First-principles data

Formula	Symmetry	System	Functional	Result
SnSbSF$_3$	P1	gap: HSE06, wavelength: 589, thickness: 500	HSE06 (with r²SCAN's spin-orbit coupling added)	computed E$_{gap}$ with SO coupling 3.29 eV; computed difference between the minimum direct and fundamental band gaps including spin–orbit coupling 0.07 eV
BeICl	Cmmm	temperature: 300, bands: hse06, carriers: holes, doping: 19	derived from HSE06 and from r²SCAN's bands fitted to HSE06's (with spin-orbit coupling)	computed E$_{gap}$ with SO coupling 5.18 eV
SiHI	P2$_1$/m	temperature: 300, carriers: holes, doping: 19	r²SCAN's bands with HSE06's correction to the gap (with spin-orbit coupling)	computed E$_{gap}$ with SO coupling 2.14 eV
LuAgSe2	P212121	temperature: 300, bands: hse06, carriers: electrons, doping: 19	derived from HSE06 and from r²SCAN's bands fitted to HSE06's (with spin-orbit coupling)	computed E$_{gap}$ with SO coupling 2.01 eV